DFT results

## KCuCd3S4 in R3m
HSEsol results
magnetic moment: 0.0 Bohr magnetons per atom

## TaReB in Cmcm
DFT-PBE results
magnetic moment: 0.0 Bohr magnetons per atom

## V2H in P-3m1
DFT-r2SCAN results
magnetic moment: 0.0 Bohr magnetons per atom

## V3TcB4 in Pmm2
DFT-r2SCAN results
magnetic moment: 0.0 Bohr magnetons per atom

## Sb2O3 in Iba2
r2SCAN+rVV10 results
magnetic moment: 0.0 Bohr magnetons per atom

## ScFe6Co6 in C2/m
DFT-PBE results
magnetic moment: 2.0 Bohr magnetons per atom

## KMnF5 in Immm
r2SCAN+U results
magnetic moment: 0.0 Bohr magnetons per atom

## AgP4Br in P-1
DFT-r2SCAN results
magnetic moment: 0.0 Bohr magnetons per atom